| compound | symmetry | case | theory | remark | result |
|---|---|---|---|---|---|
| PtNi3Si2 | P4mm | Ge substituting for Si (next to 5 Ni and 4 Pt), 1 in 8 | PET-OMAD-S (machine-learned potential) | - | ΔE_sub 0.80 eV |
| ZrTeS4 | - | Sb-on-S substitution (next to 2 Te and 1 Zr) in a sheet, 1/48 substitution | DFT-r2SCAN | doubtful: the cells may differ in a second way, such as a distortion that only some of them made, so their differences needn't come from the stated change | ionization energy 6.25 eV |
| In4PAsSb2 | I-42m | neutral As-on-Sb antisite, 32-atom cell | DFT-r2SCAN | - | mean radial shift ⟨Δr⟩ of the defect's first neighbours (negative if inward) -0.130 Å; greatest distance moved by any host atom 0.131 Å |
| MgHg2Te3(100) surface | Cmc21 | 13.7 Å thin film | HISS | - | ionization energy 6.04 eV |
| IrPt7 | Fm-3m | neutral antisite Ir on the Pt sublattice (next to 2 Ir and 10 Pt), supercell size: 32 atoms | DFT-HSE06 | - | density of states N(E) averaged over approximately EF ± 0.4 eV 1.155 states/eV per atom |
| Cr4NiGaS8 | F-43m | - | DFT (LDA) | - | density of states N(E) averaged over approximately EF ± 0.4 eV 0.429 states/eV per atom; degree of spin polarisation around EF 61.04 %; maximum atom-resolved spin moment 2.952 μB |
| RuZn3 | - | (100) film, about 7 Å thick | DFT-HSE06 | - | density of states N(E) averaged over approximately EF ± 0.2 eV 0.458 states/eV per atom |
| ilmenite NiTiO3 | R-3 | (11-20) surface, 5.0 Å film | PBEsol+DMFT | not the ground state | maximum long-time d-shell magnetic moment in the paramagnetic phase 1.879 μB; largest instantaneous d-shell magnetic moment 1.916 μB |
| Mg2RuIn | Cmcm | - | DFT-r2SCAN | - | volume 19.3 Å³/atom |
| Ti4Co3Pd | R-3m | - | DFT-r2SCAN | doubtful | formation energy from the elements -0.41 eV per atom |
| zircon-type ScVO4 | I41/amd | Ta substituting for Sc, 1 in 6 | DFT-PBEsol | doubtful: the moment doesn't fit the electron count, so bands are partly filled on this k-mesh | M_tot per cell 1.185 μB; maximum atom-resolved spin moment 0.285 μB |
| Co2Se3 | - | (0001)-cut slab, t ≈ 10 Å, outermost Co atoms replaced with Mn | DFT-PBEsol | - | magnetic moment 0.25 μB per atom |
| CaLaPd2As2 | P-3m1 | (11-20) surface, 8.6 Å film | DFT-PBEsol | - | calculated energy band gap 0.00 eV |
| Ca2Pt4CuSi3 | P-4m2 | neutral Cu-on-Pt antisite (site 3 of 3), 30-atom cell, from the pure elements | PET-OMat-S (machine-learned potential) | - | defect formation energy 1.33 eV |
| Ta5Nb4Ru | P4/mmm | - | DFT-r2SCAN | - | density of states N(E) averaged over approximately EF ± 0.2 eV 1.028 states/eV per atom |
| L12 VCo3 | - | As-on-vanadium substitution, 1/8 substitution | DFT-HSE06 | - | ΔE_sub 0.26 eV |
| MoNi3 | Pmmn | - | AM05 | - | calculated energy band gap 0.00 eV |
| AgC4NH3I | P-1 | Ga substituting for C (site 3 of 4), 1 in 16 | DFT (LDA) | doubtful: it includes the strain energy of another functional's geometry | ΔE_sub 2.40 eV |
| LiThNSe | R-3m | Na-on-Li substitution, 1/8 substitution | DFT-HSE06 | - | calculated max. energy gap near EF 2.773 eV; calculated HOMO-LUMO gap 2.773 eV |
| Ag5PO4Se | P4/nmm | Si-on-P substitution, 1/4 substitution | r²SCAN+D3(BJ)-ATM | - | ΔE_sub 0.38 eV |
| HfZrAs2S2(100) surface | Imm2 | 5.3 Å thin film | DFT-r2SCAN | - | γ_surf 1.24 J m⁻² |
| In3P2As(10-10) surface | P63mc | 10.9 Å thin film | mBEEF | doubtful: it includes the strain energy of another functional's geometry | γ_surf 0.53 J m⁻² |
| Hf3S4Te2 | C2/m | 2D slab, 1L | rev-vdW-DF2 | - | ionization energy 5.14 eV |
| TiTaO4(010) surface | P2/c | 11.3 Å thin film | DFT-r2SCAN | - | maximum atom-resolved spin moment 0.724 μB |